formula  symmetry  method  net magnetic moment μ [μB per atom]
HfSr4O6  R-3c, rhombohedral  r2SCAN  0.00
Ag3S  P-31m, trigonal  r2SCAN+rVV10  0.00